{"formula": "TlBi", "sg": "#166", "xc": "DFT-LDA", "atomic volume [Å^3/atom]": 29.2}
{"formula": "In2Au2SbAs2P", "sg": "Pmm2", "xc": "GGA-PBE", "E_form [eV/atom]": 0.03}